Computed values

At the DFT-r2SCAN level, the hcp Ru (11-24)[1-100] symmetrical tilt grain boundary containing P (interstitial, 3.1 solute atoms per nm²) shows a minimum P-Ru distance of 2.26 Å, a Bader charge of the P solute of -0.24 e and a segregation-induced normal expansion of the grain boundary, relative to the undecorated boundary of 0.25 Å.
At the DFT-r2SCAN level, phosphorus on the Ru sublattice at the Σ3 (111)[1-10] symmetric tilt grain boundary in RuAl with the CsCl structure (6.49 solute atoms per nm²) shows a minimum P-Ru distance of 2.24 Å, a minimum P-Al distance of 2.58 Å, a Bader charge of the P solute of -1.29 e and a segregation-induced normal expansion of the grain boundary, relative to the undecorated boundary of 0.06 Å.